Simulation summary

| crystal | space group | method | V/N [A^3/atom] |
|---|---|---|---|
| orthorhombic SrCuSi2 | Pnma | r2SCAN | 19.6 |
| CsCl-type ThBi | - | r²SCAN+rVV10 | 30.4 |
| Ba3GeAs4 | Pnma | r²SCAN+rVV10 | 30.2 |
| Cs3LiV2Cl9 | C2/m | r²SCAN+U+rVV10 | 25.3 |
| Ni5Cu2Ga | I4/mmm | r2SCAN | 11.0 |
| Pd2AsTe | P-6m2 | r2SCAN | 19.6 |
| monoclinic CuHF3 | P21/c | r²SCAN+U | 10.3 |
| cubic Sr5Mg24 | I-43m | r2SCAN | 27.3 |